compound; case; functional; remark; broken backbonds per supercell
RuO2(110), bare before modification, with each of 3.4 O per nm² replaced by 2 Cl; simulation cell with a 1.18 nm² cross-section parallel to the surface; r2SCAN+rVV10; its electronic state is in doubt; 0.0